{"compound": "Nb2N", "space_group": "P-31m", "system": "interstitial C, another low site, C takes a site of N and pushes that atom out, C next to 6 Nb, host N displaced off the lattice sites, 0.03 Å from the nearest ideal N site", "method": "DFT (r2SCAN)", "shortest C-Nb interatomic distance [Å]": 2.18}